First-principles data

Q: What does DFT-r2SCAN give for Lu₂Ni₃Cu₁₄ in R-3m?
A: The V/N is 13 A^3/atom.

Task: estimate the DFT-r2SCAN result for WB₃P₅ in P3m1.
Answer: V/N 13 A^3/atom

Task: estimate the r2SCAN+U result for Cs3Mn2O6 in R3m.
Answer: V/N 20 A^3/atom

Task: estimate the DFT-r2SCAN result for Ba₄InNbO₈ in P4/nmm.
Answer: V/N 17 A^3/atom